| formula | system | theory | remark | shortest adsorbate-to-substrate Ir–B bond distance [Å] | shortest adsorbate-to-substrate O–B bond distance [Å] | shortest adsorbate-to-substrate C–B bond distance [Å] | max. C-C bond length (adsorbate) [Å] | longest C-O bond length in the adsorbate [Å] | longest Ir-O bond length in the adsorbate [Å] |
|---|---|---|---|---|---|---|---|---|---|
| Ir(CH3C(O)CC(CH3)O)(acac)2 adsorbed on Ir(111) precovered with 23.6 B per nm² | 1.61 nm² cell, acac: acetylacetonate | rev-vdW-DF2 | the surface itself rearranges; the layer rearranges into a higher form than its reference, and a lower one may exist; the search may have missed a lower arrangement of the layer | 2.03 | 1.43 | 1.59 | 1.53 | 1.51 | 2.29 |